DFT results

- scheelite-type calcium selenate: r2SCAN electronic permittivity by r2SCAN 3.11